1. diamond-cubic Ge (Fd-3m), substitutional S dopant neighboring a substitutional Si dopant, at the measured lattice, charge +1, spin 1/2, about Cs symmetry, nucleus: Si with 1 S at 2.26 Å and 3 Ge at 2.39 to 2.43 Å, part of the defect, 4.2 Å from the atom with the most spin: DD-PBE0 on HSE06 geometries net unpaired spin inside the atomic Voronoi polyhedron 0.021 electrons
2. IrSi (Pnma), bromine trapped by the silicon vacancy, Br coordinated by 6 Ir and 4 Si: r2SCAN meta-GGA lowest of the three local vibrational mode energies of Br (host atoms fixed) 19 meV, ħω_2 of Br in the frozen host (ω1 ≤ ω2 ≤ ω3) 20 meV, highest of the three localised-mode energies of bromine (frozen host) 23 meV